Calculated properties

Crystal; Case; Method; Remark; Wave number (harmonic) [cm⁻¹]
clean Ir(111) surface; band of the C-C stretch of CH3 bonded to C (one mode per cell) at the reacting site before the step Et* + H* → C2H6 (earlier: C2H6 dissociates at a bond to H), supercell cross-section 1.0 nm²; DFT (PBEsol); such values missed their lab check in r2SCAN+rVV10; 1023